Compound; Space group; Case; Method; Remark; Result
Pd; Fm-3m; sheared along [11-2] on (111), cell otherwise free to relax; RPBE; the same calculation in r2SCAN missed its lab check; theoretical strength in shear τ_th (first local maximum of the Cauchy stress) 1.68 GPa
TiN; Fm-3m; sheared along [100] on (001), cell otherwise free to relax; DFT-r2SCAN; this method missed its lab check; "theoretical strength in shear τ_th (first local maximum of the Cauchy stress) 39.0 GPa; ideal-strength-to-shear-modulus ratio 0.212"
AlN; P63mc; ordered alloy formed by replacing 1 out of every 4 Al atoms with Ga, B4 (wurtzite) lattice, electrically neutral P3m1 cell of Al3GaN4, layered ordering with all-Ga (0001) planes, [-12-10] shear deformation on (10-10), all other stresses held at zero; HSE06 on r2SCAN geometries; "not checked against measurements; earlier instabilities weren't tested"; estimated ideal shear strength (ISS) at the peak strain from r2SCAN 19.9 GPa
Ga2O3; C2/m; β-Ga2O3 type, a > c > b, monoclinic angle 104°, pure shear stress on the (100) plane in the [011] direction; RPBE; "the same calculation in r2SCAN missed its lab check; the crystal gives way abruptly"; theoretical strength in shear τ_th (first local maximum of the Cauchy stress) 13.1 GPa
CeO2; Fm-3m; fluorite structure, (111)[11-2] shear, other stress components relaxed; RPBE; "the same calculation in r2SCAN missed its lab check; in r2SCAN an instability sets in before the peak"; theoretical strength in shear τ_th (first local maximum of the Cauchy stress) 9.96 GPa
WSi2; I4/mmm; C11b phase, sheared on the (110) plane in the [1-11] direction with the other stresses relaxed, hydrostatic pressure fixed at 8 GPa, stress and strain measured from the hydrostatically loaded state; DFT-PBEsol; not checked against measurements; "theoretical strength in shear τ_th (first local maximum of the Cauchy stress) 31.5 GPa; engineering shear strain γ at the ideal shear strength 24.5 %"
TaN; P-6m2; WC-type, (0001)[1-100] shear, other stress components relaxed; RPBE; the same calculation in r2SCAN missed its lab check; theoretical strength in shear τ_th (first local maximum of the Cauchy stress) 24.8 GPa
NiSi; Pnma; MnP-type, b < a < c, (010)[100] shear, all other stress components relaxed; DFT-PBEsol; "the same calculation in r2SCAN missed its lab check; not well converged with the k-mesh, so an early peak may not be real"; theoretical strength in shear τ_th (first local maximum of the Cauchy stress) 15.1 GPa
ZrB2; P6/mmm; AlB2-type, (11-22)[11-2-3] shear, other stress components relaxed; RPBE; "the same calculation in r2SCAN missed its lab check; in r2SCAN an instability sets in before the peak"; theoretical strength in shear τ_th (first local maximum of the Cauchy stress) 43.4 GPa
BaTiO3; P4mm; tetragonal perovskite structure, in shear on (010) along [100], other stresses relaxed; DFT-PBEsol; "the same calculation in r2SCAN missed its lab check; in r2SCAN the structure is unstable, or nearly so, even before it's strained; earlier instabilities weren't tested"; theoretical strength in shear τ_th (first local maximum of the Cauchy stress) 26.7 GPa
ZnO; P63mc; wurtzite structure, in shear on (11-20) along [0001], other stresses relaxed; DFT-PBEsol; "the same calculation in r2SCAN missed its lab check; in r2SCAN an instability sets in before the peak"; theoretical strength in shear τ_th (first local maximum of the Cauchy stress) 9.83 GPa
GaN; P63mc; B4 structure, fully relaxed (pure) shear in the (10-10)[0001] system; HSE06 on r2SCAN geometries; "the same calculation in r2SCAN missed its lab check; in r2SCAN an instability sets in before the peak"; estimated ideal shear strength (ISS) at the peak strain from r2SCAN 29.6 GPa
Si3N4; P63/m; isostructural with β-Si3N4, shear plane (10-10), shear direction [-12-10], remaining stresses relaxed; DFT-PBEsol; "the same calculation in r2SCAN missed its lab check; the crystal gives way abruptly"; theoretical strength in shear τ_th (first local maximum of the Cauchy stress) 23.7 GPa
TiSi2; Fddd; structure type C54, axis convention c > a > b, shear plane (001), shear direction [110], other σ_ij = 0; DFT-PBEsol; the same calculation in r2SCAN missed its lab check; theoretical strength in shear τ_th (first local maximum of the Cauchy stress) 16.3 GPa
CoSi2; Fm-3m; fluorite-type structure, in shear on (001) along [100], other stresses relaxed; DFT-r2SCAN; "this method missed its lab check; in r2SCAN an instability sets in before the peak"; "theoretical strength in shear τ_th (first local maximum of the Cauchy stress) 14.2 GPa; ideal-strength-to-shear-modulus ratio 0.137"
NiAl; Pm-3m; in shear on (110) along [1-11], other stresses relaxed; DFT-r2SCAN; this method missed its lab check; "theoretical strength in shear τ_th (first local maximum of the Cauchy stress) 9.47 GPa; ideal-strength-to-shear-modulus ratio 0.173"
BN; F-43m; sheared along [11-2] on (111), cell otherwise free to relax; DFT-PBEsol; the same calculation in r2SCAN missed its lab check; theoretical strength in shear τ_th (first local maximum of the Cauchy stress) 67.7 GPa
Ir; Fm-3m; sheared along [11-2] on the (111) plane with hydrostatic pressure held at 8 GPa, remaining stresses relaxed, stress and strain referenced to the hydrostatically compressed crystal; DFT-PBEsol; "not checked against measurements; in r2SCAN an instability sets in before the peak"; "theoretical strength in shear τ_th (first local maximum of the Cauchy stress) 22.2 GPa; engineering shear strain γ at the ideal shear strength 15.5 %"
ZrN; Fm-3m; sheared along [11-2] on (111), cell otherwise free to relax; DFT-PBEsol; "the same calculation in r2SCAN missed its lab check; in r2SCAN an instability sets in before the peak"; theoretical strength in shear τ_th (first local maximum of the Cauchy stress) 44.2 GPa
Al2O3; R-3c; corundum structure, (0001)[2-1-10] shear, all other stress components relaxed; HSE06 on r2SCAN geometries; the same calculation in r2SCAN missed its lab check; estimated ideal shear strength (ISS) at the peak strain from r2SCAN 18.6 GPa
Si; Fd-3m; ordered alloy formed by replacing 1 out of every 16 Si atoms with Ti, neutral Si15Ti supercell, space group F-43m, (111)[11-2] shear, all other stress components relaxed; DFT-r2SCAN; "not checked against measurements; the structure may change to another form before the highest stress; the functionals may not fail in the same way; earlier instabilities weren't tested"; "theoretical strength in shear τ_th (first local maximum of the Cauchy stress) 6.21 GPa; engineering shear strain γ at the ideal shear strength 24.5 %; relative change in ideal shear strength τ_max vs. the pure host -34.4 %"
Cu; Fm-3m; under a constant hydrostatic pressure of 4 GPa, in shear on (111) along [11-2], other stresses relaxed, stress and strain counted from the hydrostatic state; DFT-PBEsol; not checked against measurements; "theoretical strength in shear τ_th (first local maximum of the Cauchy stress) 2.65 GPa; engineering shear strain γ at the ideal shear strength 14 %"
Ag; Fm-3m; sheared along [11-2] on (111), cell otherwise free to relax; DFT-r2SCAN; "this method missed its lab check; so low a stress is rough, and there may be a later peak"; "theoretical strength in shear τ_th (first local maximum of the Cauchy stress) 1.25 GPa; ideal-strength-to-shear-modulus ratio 0.069"
Ge; Fd-3m; under a constant hydrostatic pressure of 8 GPa, in shear on (111) along [11-2], other stresses relaxed, stress and strain counted from the hydrostatic state; HSE06 on r2SCAN geometries; "not checked against measurements; a rough estimate, from a coarse k-mesh"; estimated ideal shear strength (ISS) at the peak strain from r2SCAN 6.45 GPa
Ta; Im-3m; sheared along [100] on (001), cell otherwise free to relax; DFT-r2SCAN; this method missed its lab check; "theoretical strength in shear τ_th (first local maximum of the Cauchy stress) 13.5 GPa; ideal-strength-to-shear-modulus ratio 0.185"
LiNbO3; R3c; LiNbO3-type structure, in shear on (0001) along [1-100], other stresses relaxed; DFT-r2SCAN; this method missed its lab check; "theoretical strength in shear τ_th (first local maximum of the Cauchy stress) 6.30 GPa; ideal-strength-to-shear-modulus ratio 0.107"
MgO; Fm-3m; in shear on (111) along [1-10], other stresses relaxed; DFT-PBEsol; "the same calculation in r2SCAN missed its lab check; in r2SCAN an instability sets in before the peak"; theoretical strength in shear τ_th (first local maximum of the Cauchy stress) 17.9 GPa
C; Fd-3m; sheared along [1-10] on (111), cell otherwise free to relax; HSE06 on r2SCAN geometries; the same calculation in r2SCAN missed its lab check; estimated ideal shear strength (ISS) at the peak strain from r2SCAN 118.8 GPa
InP; F-43m; sheared along [11-2] on the (111) plane with hydrostatic pressure held at 8 GPa, remaining stresses relaxed, stress and strain referenced to the hydrostatically compressed crystal; DFT-r2SCAN; not checked against measurements; "theoretical strength in shear τ_th (first local maximum of the Cauchy stress) 3.14 GPa; engineering shear strain γ at the ideal shear strength 28 %"
Nb; Im-3m; sheared along [-1-11] on (123), cell otherwise free to relax; DFT-PBEsol; the same calculation in r2SCAN missed its lab check; theoretical strength in shear τ_th (first local maximum of the Cauchy stress) 7.09 GPa
SiC; P63mc; 4H polytype, in shear on (11-20) along [0001], other stresses relaxed; DFT-r2SCAN; "this method missed its lab check; in r2SCAN an instability sets in before the peak"; "theoretical strength in shear τ_th (first local maximum of the Cauchy stress) 46.0 GPa; ideal-strength-to-shear-modulus ratio 0.266"
W; Im-3m; sheared along [11-1] on (123), cell otherwise free to relax; DFT-PBEsol; the same calculation in r2SCAN missed its lab check; theoretical strength in shear τ_th (first local maximum of the Cauchy stress) 21.0 GPa